Calculated properties

At the r2SCAN+rVV10 level, MgSiAs2(001) [I-42d] on top of Ga2O3(100) [C2/m] shows a work of separation of 0.75 J/m², a shortest distance across of 2.03 Å and an interface dipole of 0.46 eV. According to HSE06, F-43m CuI(110) on F-43m AlSb(110) (remark: not checked against measurements) has a valence offset (film less substrate) of -0.56 eV and a conduction offset (film less substrate) of 0.43 eV. At the r2SCAN+rVV10 with HSE06 band edges level, Ama2 Sr2GeSe4(010) on C2221 BaNb2O6(010) shows a valence offset (film less substrate) of 2.32 eV and a conduction offset (film less substrate) of 0.61 eV. At the r2SCAN with HSE06 band edges level, Cd on CdZnTe2(001) (remark: this method failed a lab check: a barrier's change between two contacts on one III–V crystal; this method failed a lab check: a barrier's change between two nitrides or other such compounds on Si or Ge) shows an electron barrier of 0.47 eV and a hole barrier of 1.01 eV.